First-principles data

## Rb2RuF6 in P-3m1
r2SCAN results
distance between the nearest ruthenium and fluorine atoms: 1.93 angstrom
distance between the nearest rubidium and fluorine atoms: 2.95 angstrom

## Sc7Sb2Te2 in Imm2, 121Sb Mössbauer spectrum
r2SCAN results
Sb isomer shift δ (vs. InSb): 1.91 mm/s
Sb quadrupole coupling constant: 4.22 mm/s
main component Vzz of the EFG tensor at Sb: -9.62 ×10²¹ V/m²
Sb quadrupolar asymmetry parameter ηQ: 0.86

## AgSiF5 in C2/c
r2SCAN results
incompressibility: 42 GPa

## BaSrGa in C2/m
r2SCAN results
resistivity–mean free path product along the worst axis: 39.3 ×10⁻¹⁶ Ω m²
current spin polarization: 4 %

## AgZn4Ga in C2/c
r2SCAN results
unscreened Drude ħω_p: 6.89 eV
smallest eigenvalue of the unscreened plasma frequency tensor: 6.31 eV
energy of the lowest plasmon mode: 11.94 eV
localized surface plasmon resonance quality factor −ε1/ε2 at 633 nm: 0.95
αs (opaque sample): 19 %
daylight transmittance of a 10 nm film: 10 %

## Hf2ZrRhAu2Al3 in Amm2
r2SCAN results
unscreened Drude ħω_p: 2.96 eV
smallest eigenvalue of the unscreened plasma frequency tensor: 2.20 eV
energy of the lowest plasmon mode: 15.83 eV
αs (opaque sample): 46 %
daylight transmittance of a 10 nm film: 27 %
width of the hyperbolic frequency range: 0.00 eV

## KEuCr2O8 in C2/m
r2SCAN results
main component Vzz of the EFG tensor at K: -1.83 ×10²¹ V/m²
K quadrupolar asymmetry parameter ηQ: 0.19
K quadrupolar coupling constant CQ (absolute value): 2.67 MHz
frequency of the uppermost K NQR line: 1.34 MHz
main component Vzz of the EFG tensor at Cr: 1.10 ×10²¹ V/m²
Cr quadrupolar asymmetry parameter ηQ: 0.83

## Ba2SrF6 in Immm
r2SCAN results
incompressibility: 65 GPa

## UGeSe in I4/mmm
r2SCAN results
interband part of Im ε(ω) at a photon energy of 0.5 eV: 23
interband part of Im ε(ω) at a photon energy of 0.75 eV: 22
interband part of Im ε(ω) at a photon energy of 1 eV: 46
interband part of Im ε(ω) at a photon energy of 1.25 eV: 27
interband part of Im ε(ω) at a photon energy of 1.5 eV: 16
interband part of Im ε(ω) at a photon energy of 2 eV: 12

## AuCu3-type uranium trialuminide
r2SCAN results
maximum integrated spin magnetization within an atomic sphere: 2.31 μB

## Sc4Ni2Ir in R-3m
r2SCAN results
spectral position of the reflectivity minimum: 560 nm
dip reflectance: 39 %

## Y5ScAu6 in Immm
r2SCAN results
reflectance at 450 nm: 29 %
reflectance at 550 nm: 40 %
reflectance at 633 nm: 49 %
reflectance at 650 nm: 51 %

## SrAlF6 in R-3m
HSE06 results
calculated E_gap: 0.00 eV

## FrCr(CO3)2 in R-3
r2SCAN+U results
mean atomic volume: 14.2 A^3/atom

## Zr2ZnSi in Amm2
r2SCAN results
incompressibility: 132 GPa

## SrPtSn in C2/m
HSE06 results
calculated E_gap: 0.00 eV